DFT results

At the DFT (r2SCAN) level, gadolinium oxyorthosilicate in No. 15 shows a bulk modulus of 86 GPa.
At the DFT (r2SCAN) level, PdCu5Al2 in No. 55 shows a bulk modulus of 157 GPa.
According to DFT (r2SCAN), PrCrB4 in No. 55 has a bulk modulus of 187 GPa.
At the DFT (r2SCAN) level, MgZn2Se3 in No. 44 shows a bulk modulus of 59 GPa.
According to r2SCAN+rVV10, Cs2SnTe2Se in No. 12 has a bulk modulus of 11 GPa.
At the r2SCAN+rVV10 level, MgIn2Se2S2 in No. 166 shows a bulk modulus of 35 GPa.
According to DFT (r2SCAN), breathing pyrochlore LiInCr4S8 has a bulk modulus of 78 GPa.
According to r2SCAN+rVV10, Ca3Bi2Te6 in No. 166 has a bulk modulus of 34 GPa.